Simulation summary

crystal, symmetry, case, theory, result
ordered MgSe0.25Te0.75, "Cm, No. 8", "neutral missing Se atom (v_Se), calculated in a cell of 32 atoms", HSE06@PBE, calculated highest occupied to lowest unoccupied eigenvalue gap 1.824 eV
MgZnO2, P3m1, "Al substituting for Zn (site 3 of 4), 1 in 12", r2SCAN, calculated highest occupied to lowest unoccupied eigenvalue gap 0.000 eV
ordered Ge2.5Si0.5N4, "R-3m, No. 166", "Bi substituting for Ge (Bi_Ge) (4-fold site), 1/10 substitution", r2SCAN, calculated highest occupied to lowest unoccupied eigenvalue gap 0.000 eV
Al3AsSb2, P3m1, "Si substituting for Sb (site 1 of 4), 1 in 12", PBEsol, calculated highest occupied to lowest unoccupied eigenvalue gap 0.000 eV
2H-aluminum phosphide, -, "neutral missing Al atom (v_Al), calculated in a cell of 36 atoms", HSE06, calculated highest occupied to lowest unoccupied eigenvalue gap 0.733 eV; largest atomic spin magnetic moment 0.290 μ_B
ordered W0.5Mo0.5S1.5Se0.5, "R3m, No. 160", "neutral antisite W on the Se sublattice (W_Se), calculated in a cell of 24 atoms", PBEsol, calculated highest occupied to lowest unoccupied eigenvalue gap 0.000 eV
Ni2SbPS6, "P31m, No. 157", -, r2SCAN, calculated highest occupied to lowest unoccupied eigenvalue gap 0.000 eV
MnAlO3, "P-1, No. 2", "Sn substituting for Mn (Sn_Mn), 1/6 substitution", HSE06, calculated highest occupied to lowest unoccupied eigenvalue gap 1.861 eV; cell spin magnetic moment 5 μ_B; largest atomic spin magnetic moment 4.012 μ_B
ordered Ga1.5Al1.5N2P, "Cm, No. 8", -, PBE, calculated highest occupied to lowest unoccupied eigenvalue gap 0.000 eV
ordered Si0.125Ge0.875, "P-43m, No. 215", "neutral H at an interstitial site (H_i), calculated in a cell of 64 atoms", PBEsol, calculated highest occupied to lowest unoccupied eigenvalue gap 0.000 eV
defect chalcopyrite mercury gallium selenide, -, "Ti substituting for Ga (Ti_Ga) (site 1 of 2), x_Ti = 25%", HSE06, calculated highest occupied to lowest unoccupied eigenvalue gap 0.800 eV; cell spin magnetic moment 0.999 μ_B; largest atomic spin magnetic moment 0.852 μ_B
ordered Cd0.75Zn0.25Se, "P3m1, No. 156", "As substituting for Se (As_Se) (site 1 of 4), x_As = 25%", HSE06, calculated highest occupied to lowest unoccupied eigenvalue gap 0.000 eV
PbGeSi14, "P-42m, No. 111", "Ga substituting for Si (Ga_Si) (site 5 of 5), 1/28 substitution", PBE, calculated highest occupied to lowest unoccupied eigenvalue gap 0.000 eV
TiSn3O8, Cmmm, "neutral Sn vacancy (site 1 of 2), 24-atom cell", B3LYP, calculated highest occupied to lowest unoccupied eigenvalue gap 1.636 eV
HgIn2S4, I41/amd, "Ge substituting for In, 1 in 8", PBEsol, calculated highest occupied to lowest unoccupied eigenvalue gap 0.000 eV
ordered CdSe0.5S0.5, "P-4m2, No. 115", "neutral missing Se atom (v_Se) (site 2 of 2), calculated in a cell of 24 atoms", LDA, calculated highest occupied to lowest unoccupied eigenvalue gap 0.778 eV
Sc3In2AlN6, P4mm, "neutral Sc vacancy (site 2 of 3), 48-atom cell", PBE, calculated highest occupied to lowest unoccupied eigenvalue gap 0.000 eV
Y2Sc3N5, "C2/m, No. 12", -, LDA, calculated highest occupied to lowest unoccupied eigenvalue gap 0.000 eV
ε-indium monoselenide, "P-6m2, No. 187", at a (0001) biaxial strain of +2%, PBE+D3(BJ), calculated highest occupied to lowest unoccupied eigenvalue gap 0.000 eV
Mo4SSe4Te3, P3m1, "neutral Se-on-Te antisite (site 1 of 3), 48-atom cell", r2SCAN+D3(BJ), calculated highest occupied to lowest unoccupied eigenvalue gap 0.127 eV
MoSSe, "P-6m2, No. 187", "Sb substituting for Se (Sb_Se) (site 2 of 2), 1/12 substitution", LDA, calculated highest occupied to lowest unoccupied eigenvalue gap 0.000 eV
graphite (C), P63/mmc, -, optB88-vdW, calculated highest occupied to lowest unoccupied eigenvalue gap 0.000 eV
ordered Ge2.5Sn0.5N4, "Pm, No. 6", "neutral missing N atom (v_N) (site 5 of 8), calculated in a cell of 28 atoms", r2SCAN, calculated highest occupied to lowest unoccupied eigenvalue gap 0.052 eV
CdZn2O3, "P3m1, No. 156", "N substituting for O (N_O) (next to 4 Zn), x_N = 16.7%", HSE06, calculated highest occupied to lowest unoccupied eigenvalue gap 0.000 eV
ordered Ta0.5Nb0.5P, "Imm2, No. 44", "Ti substituting for Ta (Ti_Ta), 1/9 substitution", r2SCAN, calculated highest occupied to lowest unoccupied eigenvalue gap 0.000 eV
ordered SbTe0.5Se0.5, "P3m1, No. 156", "S substituting for Se (S_Se) (site 1 of 3), 1/12 substitution", LDA, calculated highest occupied to lowest unoccupied eigenvalue gap 0.099 eV
Ga2AlSb3, "Pm, No. 6", "neutral missing Sb atom (v_Sb) (site 4 of 6), calculated in a cell of 24 atoms", r2SCAN, calculated highest occupied to lowest unoccupied eigenvalue gap 0.000 eV
ordered Ge0.5Sn2.5N4, "F-43m, No. 216", "Sb substituting for Sn (Sb_Sn) (4-fold site), x_Sb = 20%", r2SCAN, calculated highest occupied to lowest unoccupied eigenvalue gap 0.000 eV
SnPbSi10Ge12, P1, "neutral Si vacancy (site 5 of 10), 24-atom cell", PBE, calculated highest occupied to lowest unoccupied eigenvalue gap 0.000 eV
Ge2BiSb3Te8, "P1, No. 1", "Ga substituting for Ge (Ga_Ge) (site 2 of 2), 1/4 substitution", PBEsol, calculated highest occupied to lowest unoccupied eigenvalue gap 0.000 eV
ordered GeSe0.25S0.75, "Cm, No. 8", "In substituting for Ge (In_Ge) (site 1 of 3), 1/16 substitution", r2SCAN, calculated highest occupied to lowest unoccupied eigenvalue gap 0.000 eV
In3As2Sb, Cm, "Cd substituting for In (site 4 of 6), 16.7% Cd", r2SCAN, calculated highest occupied to lowest unoccupied eigenvalue gap 0.000 eV